An oxygen vacancy defect (Vac<sub>O</sub>) in baddeleyite-type hafnium oxide (charge -2, spin 1, on the O site with 4 Hf at a mean 2.20 Å, about C1 symmetry, nucleus: O with 4 Hf at 2.12 to 2.25 Å, 2.25 Å from the atom with the most spin) was studied in HSE06 hybrid DFT (remark: the ground state is unsure), where its isotropic ¹⁷O HFCC equals -5.85 MHz, its ¹⁷O anisotropic hfi parameter (A∥ − a)/2 equals -2.47 MHz, its e²qQ/h for ¹⁷O equals -0.72 MHz, its EFG asymmetry (V<sub>xx</sub> − V<sub>yy</sub>)/V<sub>zz</sub> equals 0.30, its atomic spin population (Voronoi partitioning) equals 0.124 electrons and its s-orbital spin population in the atom's PAW sphere equals 0.001 electrons.
Hf<sub>0.5</sub>Zr<sub>0.5</sub>O<sub>2</sub> with the tetragonal P42/nmc structure (coherent with the (111) plane of the polar phase at -3% biaxial strain, in its own most stable orientation, one SQS supercell (Hf<sub>16</sub>Zr<sub>16</sub>O<sub>64</sub>)) was studied in r2SCAN+rVV10 (remark: the tetragonal cell is distorted, and is tetragonal only on average), where its effective CN of Hf equals 6.1, its mean bond length at Hf sites equals 2.114 Å, its effective CN of Zr equals 6.1, its mean bond length at Zr sites equals 2.124 Å, its effective CN of O equals 3.1 and its mean bond length at O sites equals 2.122 Å.